{"compound": "monoclinic ZrO2", "system": "point defect B_Zr", "method": "DFT-r2SCAN", "remark": "this charge state isn't settled", "d_NN(B–O) at q = +2 [Å]": 1.37, "boron displacement from the lattice site in the +2 charge state [Å]": 1.35}